compound, space group, case, method, remark, result
HfAl₂F₈, "C2/m, monoclinic", (010) in-plane biaxial strain of -1%, TM, -, orientationally averaged effective hole mass (harmonic average) 1.969 m0
H4CuO2Cl2, Pmna, at 2.5 GPa, rev-vdW-DF2, -, orientationally averaged effective hole mass (harmonic average) 1.223 m0; maximum local spin moment 0.587 Bohr magnetons
CdZnSnO₄, "Pmma, orthorhombic", uniaxially strained by -2% along [001], optB88-vdW, doubtful, orientationally averaged effective hole mass (harmonic average) 3.304 m0
Cu₂HgSiS₄, "I-42m, tetragonal", pressure: 8 GPa, PBEsol, -, orientationally averaged effective hole mass (harmonic average) 0.373 m0
BiO₂, "C2/c, monoclinic", (100) in-plane biaxial strain of +1.5%, optB88-vdW, doubtful, orientationally averaged effective hole mass (harmonic average) 2.076 m0
Ag₄InGaB₂S₈, "C2, monoclinic", -, r2SCAN, -, orientationally averaged effective hole mass (harmonic average) 0.948 m0
CTe₂, "Pbcn, orthorhombic", (001) in-plane biaxial strain of +2.4%, HSE06+D3, doubtful, orientationally averaged effective hole mass (harmonic average) 0.569 m0
h-WO₃, "P6/mmm, hexagonal", (11-20) in-plane biaxial strain of -1%, HSE06, doubtful, orientationally averaged effective hole mass (harmonic average) 1.714 m0
Ba₃SrO₄, "Cmmm, orthorhombic", -, r2SCAN, -, orientationally averaged effective hole mass (harmonic average) 0.978 m0
RbCl2, I4/mmm, +1.5% biaxial strain in the (110) plane, BEEF-vdW, -, orientationally averaged effective hole mass (harmonic average) 2.308 m0
Ag₄SiGeS₆, "Cm, monoclinic", pressure: 8 GPa, MS1, -, orientationally averaged effective hole mass (harmonic average) 0.904 m0
PtSSe, "P6₃mc, hexagonal", lattice parameters set to HfSSe values, SCAN, -, orientationally averaged effective hole mass (harmonic average) 1.212 m0